DFT results

Ge substituting for W in D019 WIr3 (P63/mmc) (1 in 6) was studied in r2SCAN meta-GGA, where its density of electronic states g(E) within roughly 0.4 eV on either side of the Fermi level equals 0.477 states/eV per atom.
Within HSEsol, a neutral Sc vacancy (next to 12 Ni and 4 Sc) in Sc3Ni8In (P3m1) (36-atom cell) is found to have a density of electronic states g(E) within roughly 0.4 eV on either side of the Fermi level of 0.478 states/eV per atom.
The Zn_Si defect in HfWSi (Pnma, #62) (substituted fraction x = 1/8) was studied in DFT (PBEsol), where its density of electronic states g(E) within roughly 0.4 eV on either side of the Fermi level equals 0.324 states/eV per atom.
Within r²SCAN+SOC, the P_S defect (next to 2 Nb and 1 W) in a sheet of NbWSnS6 (substituted fraction x = 1/30) is found to have a density of electronic states g(E) within roughly 0.4 eV on either side of the Fermi level of 0.275 states/eV per atom.